Compound  Symmetry  System  Functional  Isotropic surface stress f (tensile positive) [N/m]
B1 yttrium monoselenide(110) slab  -  outermost layer a half-occupied layer of YSe, subsurface YSe  r²SCAN  1.0
orthorhombic ordered Ba₁.₅Ca₀.₅Sn(011) slab  Ibam  outermost layer Sn, subsurface Ba  r²SCAN  0.3
SrMgPd  Pnma  (001) surface, ending in Sr over Pd  r²SCAN  0.6
monoclinic CuZn₂IrO₆(001) slab  P2₁/c  outermost layer Zn, subsurface O  r²SCAN  -1.5
Ga2Ti7O6  C2/m  (010) surface, ending in Ga2Ti7O6 over Ga2Ti7O6  r²SCAN  1.2
Ba2Hf3O8  C2/m  (100) surface, ending in Ba over 4 O  r²SCAN  0.0
rock-salt SnSe  Fm-3m  (110) surface, ending in half a plane of SnSe over SnSe  r2SCAN+rVV10  0.1
B19 MoRh(101) slab  Pmma  outermost layer Mo, subsurface Rh  r²SCAN  0.7
orthorhombic SiSeS(010) slab  Ima2  outermost layer Se, subsurface S  r2SCAN+rVV10  0.0
La2NiO4  P42/ncm  (001) surface, ending in 2 O over 2 La  r2SCAN+U  2.4
orthorhombic LaTiAsO₂(001) slab  Cmcm  outermost layer a half-occupied layer of LaAs, subsurface O  r²SCAN  0.0
Sr3Al2Bi4  C2/c  (10-1) surface, ending in AlBi over Sr  r2SCAN+rVV10  0.3
cubic Ti₃Zn₂O(100) slab  P4₁32  outermost layer Ti, subsurface Zn  r²SCAN  0.8
orthorhombic TaGa₂(001) slab  Cmcm  outermost layer a half-occupied layer of TaGa₂, subsurface TaGa₂  r²SCAN  1.4
CeNiAl4  Cmcm  (001) surface, ending in half a plane of Al over Al and CeNiAl  r²SCAN  0.9
hexagonal Y₃MnGaS₇(10-10) slab  P6₃  outermost layer a half-occupied layer of Mn, subsurface S  r²SCAN  -0.1